Task: estimate the r2SCAN+U result for CuMnAm2O6 [P21/c, #14].
Answer: Cu 3d PDOS per atom integrated over occupied states 9.3, band center ε_3d − EF of occupied Cu states -4.09 eV, Mn 3d PDOS per atom integrated over occupied states 4.8, band center ε_3d − EF of occupied Mn states -5.05 eV, Am 6d PDOS per atom integrated over occupied states 1.2 and band center ε_6d − EF of occupied Am states -4.69 eV